Simulation summary

r2SCAN+rVV10 predicts that the etch step (*Ge)SiF3 + HF(g) + H2O(g) → *GeH + H2O(g) + SiF4(g) (HF breaking the last Si-Ge back bond, with H2O as the proton's relay) on slab of Ge(111) whose top-layer atoms are each capped with one H (computational cell spanning 1.25 nm² in the surface plane) (remark: other bonds change too) has a length of the newly formed Ge–H bond in the product of 1.54 Å.